crystal & system & theory & remark & relative energy of the initial state (zero: separated neutral dangling bond and HF gas molecule) [eV] & energy at the top of the minimum-energy path relative to the unreacted neutral dangling bond and isolated HF [eV] \\
\hline
SiO2 on Si(001) (model 2) & Si dangling bond (backed by three Si, a model of the Pb1 centre) near the interface, 1.1 Å into the Si from interface 2, total charge 0, reaction: Si• + HF → Si-F + H & r²SCAN+rVV10 & one path at one site in one model; the released atom ends up bonded, not free; an end point may not be fully relaxed; not checked against measurements & -0.32 & 0.97 \\